DFT results

| Compound | Space group | System | Theory | Remark | Result | measured |
|---|---|---|---|---|---|---|
| tetragonal Al2 Au1 Ba1 Ge1 | No. 107 | Sb-for-Ge substitution, substituted fraction x = 1/5 | r²SCAN | - | a-axis lattice constant 4.501 Å; lattice parameter c 11.30 Å; ⟨dNN⟩ (dopant site, 5-fold coordination) 2.915 Å; volume change per atom 1.935 % | - |
| Ga3Al3N5As | P3m1 | - | r²SCAN | - | a-axis lattice constant 3.254 Å; lattice parameter c 16.33 Å | - |
| tetragonal Pt2 Ta5 Ti1 | No. 115 | - | r²SCAN | - | a-axis lattice constant 5.154 Å; lattice parameter c 5.107 Å; ρ 16.44 g/cm3; mean nearest-neighbour (NN) spacing 2.635 Å; mean Pt–neighbor distance (12 nearest neighbors) 2.873 Å | - |
| monoclinic In1 Mg3 Pd1 | No. 12 | - | r²SCAN | - | a-axis lattice constant 10.19 Å; length of lattice vector b 4.550 Å; lattice parameter c 8.852 Å; ρ 4.766 g/cm3; mean nearest-neighbour (NN) spacing 2.711 Å; ∠(a, c) of the conventional cell 92.63 ° | - |
| D024 TiPt3 | P63/mmc | - | r²SCAN | - | a-axis lattice constant 5.550 Å; lattice parameter c 9.042 Å | a = 5.52, c = 9.029 Å (D0_24, Ni3Ti type) |
| orthorhombic Ni1 Rh4 Sb3 Sr2 | No. 21 | Pt-for-Rh substitution (site 2 of 3), substituted fraction x = 1/12 | r²SCAN | - | a-axis lattice constant 6.267 Å; length of lattice vector b 6.226 Å; lattice parameter c 10.71 Å; ⟨dNN⟩ (dopant site, 4-fold coordination) 2.679 Å; volume change per atom 0.504 % | - |
| In2Ga2PAs3 | P1 | Sn substituting for In (site 1 of 4), 1 in 8 | r²SCAN | - | a-axis lattice constant 4.138 Å; length of lattice vector b 7.221 Å; lattice parameter c 13.64 Å; ⟨dNN⟩ (dopant site, 4-fold coordination) 2.640 Å; volume change per atom 1.042 % | - |
| triclinic Ir2 Y5 | No. 2 | Pd-for-Ir substitution, substituted fraction x = 1/8 | r²SCAN | - | a-axis lattice constant 6.551 Å; length of lattice vector b 7.196 Å; lattice parameter c 8.589 Å; ⟨dNN⟩ (dopant site, 8-fold coordination) 3.020 Å; volume change per atom 0.588 % | - |
| rhombohedral N1 O1 Zr6 | No. 155 | C-for-O substitution, substituted fraction x = 1/4 | r²SCAN | doubtful: a label or description may not fit the structure that was computed | a-axis lattice constant 5.669 Å; lattice parameter c 31.54 Å; ⟨dNN⟩ (dopant site, 6-fold coordination) 2.282 Å; volume change per atom 0.871 % | - |
| pyrite-type palladium pernitride | - | Pt-for-Pd substitution, substituted fraction x = 1/16 | r²SCAN | - | a-axis lattice constant 4.991 Å; ⟨dNN⟩ (dopant site, 6-fold coordination) 2.163 Å; volume change per atom -1.549 % | - |
| hexagonal Pd6 Sb4 Sr1 | No. 187 | K-for-Sr substitution, substituted fraction x = 1/6 | PBEsol | - | a-axis lattice constant 7.623 Å; lattice parameter c 4.234 Å; ⟨dNN⟩ (dopant site, 12-fold coordination) 3.383 Å; volume change per atom -0.009 % | - |
| SrNi2As2O8 | R-3 | - | r²SCAN | - | a-axis lattice constant 4.925 Å; lattice parameter c 22.36 Å | - |
| orthorhombic Lu2 O7 Ta1 Y1 | No. 63 | Cd-for-Lu substitution, substituted fraction x = 1/8 | r²SCAN | - | a-axis lattice constant 7.294 Å; length of lattice vector b 10.40 Å; lattice parameter c 7.422 Å; ⟨dNN⟩ (dopant site, 7-fold coordination) 2.382 Å; volume change per atom 0.313 % | - |
| RaCd2P2 | P-3m1 | Ge substituting for P, 1 in 12 | r²SCAN | - | a-axis lattice constant 4.460 Å; lattice parameter c 7.835 Å; ⟨dNN⟩ (dopant site, 4-fold coordination) 2.723 Å; volume change per atom 0.756 % | - |
| cubic N1 Ti3 Zr1 | No. 221 | - | r²SCAN | - | a-axis lattice constant 4.239 Å | - |
| tetragonal Cu1 Sb2 Ti5 | No. 140 | - | r²SCAN | - | a-axis lattice constant 10.40 Å; lattice parameter c 5.122 Å | a = 10.48, c = 5.242 Å (powder, X-ray Rietveld refinement) |
| monoclinic Bi1 I1 O3 Te1 | No. 14 | Sn-for-Bi substitution, substituted fraction x = 1/4 | r2SCAN+D3(BJ) | - | a-axis lattice constant 9.123 Å; length of lattice vector b 7.154 Å; lattice parameter c 7.979 Å; ⟨dNN⟩ (dopant site, 5-fold coordination) 2.316 Å; volume change per atom 0.115 % | - |
| ZrTi6Ge4 | R-3m | - | r²SCAN | - | a-axis lattice constant 5.461 Å; lattice parameter c 21.14 Å; ρ 6.104 g/cm3; mean nearest-neighbour (NN) spacing 2.690 Å; minimum atomic pair distance r_min 2.666 Å | - |
| GeSi4C5 | C2 | - | r²SCAN | - | a-axis lattice constant 9.935 Å; length of lattice vector b 4.465 Å; lattice parameter c 7.026 Å | - |
| tetragonal Mg3 Si2 | No. 96 | - | r²SCAN | - | a-axis lattice constant 5.251 Å; lattice parameter c 13.59 Å; ρ 2.288 g/cm3; mean nearest-neighbour (NN) spacing 2.611 Å; minimum atomic pair distance r_min 2.414 Å | - |
| cubic copper(I) tetracyanoborate | No. 215 | In-for-Cu substitution, substituted fraction x = 1/4 | r²SCAN | - | a-axis lattice constant 5.433 Å; ⟨dNN⟩ (dopant site, 4-fold coordination) 2.071 Å; volume change per atom 2.665 % | - |
| cubic manganese aluminum | No. 221 | Ge-for-Al substitution, substituted fraction x = 1/16 | r²SCAN | - | a-axis lattice constant 3.031 Å; ⟨dNN⟩ (dopant site, 8-fold coordination) 2.606 Å; volume change per atom 0.057 % | - |
| monoclinic F1 Mg3 Nb2 O7 | No. 8 | intermediate pair configuration | PBEsol | - | a-axis lattice constant 12.30 Å; length of lattice vector b 5.900 Å; lattice parameter c 10.34 Å; minimum F–F separation 4.488 Å | - |
| orthorhombic Cd1 Zr3 | No. 69 | - | r²SCAN | - | a-axis lattice constant 6.195 Å; length of lattice vector b 6.197 Å; lattice parameter c 9.226 Å; ρ 7.240 g/cm3; mean nearest-neighbour (NN) spacing 3.097 Å; mean Cd–neighbor distance (12 nearest neighbors) 3.153 Å | - |
| cubic Al1 V3 | No. 223 | Nb-for-Al substitution, substituted fraction x = 1/8 | r²SCAN | - | a-axis lattice constant 4.793 Å; ⟨dNN⟩ (dopant site, 12-fold coordination) 2.717 Å; volume change per atom 0.684 % | - |
| orthorhombic Ge3 Ni2 Sc1 | No. 69 | Co-for-Ni substitution (5-fold site), substituted fraction x = 1/8 | r²SCAN | - | a-axis lattice constant 5.581 Å; length of lattice vector b 5.580 Å; lattice parameter c 23.84 Å; ⟨dNN⟩ (dopant site, 5-fold coordination) 2.261 Å; volume change per atom -0.042 % | - |
| cubic Al2 Pd1 | No. 225 | Pt-for-Pd substitution, 12.5% Pt doping | r²SCAN | - | a-axis lattice constant 5.903 Å; ⟨dNN⟩ (dopant site, 8-fold coordination) 2.551 Å; volume change per atom 0.033 % | - |
| rhombohedral Ba2BiTaO6 | - | vanadium-for-Bi substitution, substituted fraction x = 1/4 | r²SCAN | - | a-axis lattice constant 5.998 Å; lattice parameter c 14.60 Å; ⟨dNN⟩ (dopant site, 6-fold coordination) 2.148 Å; volume change per atom -3.908 % | - |
| CdHg3ZnTe5 | Imm2 | - | HSE06 | - | a-axis lattice constant 4.581 Å; length of lattice vector b 4.584 Å; lattice parameter c 32.41 Å; ρ 6.917 g/cm3; mean nearest-neighbour (NN) spacing 2.793 Å; minimum atomic pair distance r_min 2.701 Å | - |
| monoclinic K1 Rb1 Se5 | No. 8 | - | HSE06 | - | a-axis lattice constant 10.89 Å; length of lattice vector b 8.526 Å; lattice parameter c 5.151 Å; ρ 3.968 g/cm3; mean nearest-neighbour (NN) spacing 2.700 Å; ∠(a, c) of the conventional cell 114.7 ° | - |
| trigonal C6 K2 N6 Pt1 | No. 162 | Ga-for-C substitution, substituted fraction x = 1/18 | PBEsol | - | a-axis lattice constant 7.441 Å; lattice parameter c 6.798 Å; mean dopant–nearest-neighbour distance 1.756 Å; volume change per atom 2.200 % | - |
| orthorhombic B3 Mo3 Ni1 | No. 63 | Cr-for-Mo substitution (15-fold site), substituted fraction x = 1/18 | r²SCAN | - | a-axis lattice constant 3.169 Å; length of lattice vector b 8.383 Å; lattice parameter c 10.70 Å; ⟨dNN⟩ (dopant site, 15-fold coordination) 2.562 Å; volume change per atom -0.830 % | - |